1. monoclinic La6GeSe5 in C2/m, No. 12: HISS calculated band gap 0.00 eV
2. (100) tetragonal Fe7Ir surface in I4/mmm, No. 139, slab thickness = 10.1 Å: DFT (r2SCAN) surface energy 2.53 J/m2
3. rhombohedral ThNF (thorium nitride fluoride) in R-3m, No. 166, (10-10) facet, slab thickness = 3.4 Å: r²SCAN+SOC surface energy 1.35 J/m2
4. (11-20) trigonal MgZn2O3 surface in P-3m1, No. 164, slab thickness = 6.0 Å: optB88-vdW (remark: doubtful: it includes the strain energy of another functional's geometry) surface energy 2.08 J/m2